Simulation summary

Crystal & Space group & System & Functional & Energy relative to the Imm2 order with 100% unlike pairs [meV/atom] \\
\hline
Li$_3$TaNb$_2$Co$_3$Al$_3$ & Imm2 & Imm2 ordered phase, 33% dissimilar pairs & SevenNet-0 (machine-learned potential) & 31.89 \\